{"formula": "Ca₃Al₂O₆", "sg": "R3̄", "xc": "hybrid DFT (HSE06)", "computed smallest valence-to-conduction band separation at the same k-point [eV]": 4.98}
{"formula": "HfNb₂C₂", "sg": "R3m", "case": "(011̄8) facet", "xc": "DFT (r2SCAN)", "surface formation energy [J m-2]": 2.3}
{"formula": "Ba₄Nb₂WO₁₂", "sg": "R3̄m", "xc": "HSE06 with spin-orbit coupling where it matters, over all directions", "conduction-band effective mass [m_e]": 1.42}
{"formula": "Ag₂FeSnSe₄", "sg": "Pmn2₁", "xc": "DFT (r2SCAN)", "enthalpy of formation [eV/atom]": -0.3, "lab value": "Ag2FeSnSe4 (phase not stated): formation enthalpy -251.8 kJ/mol (298 K, EMF of galvanic cells)"}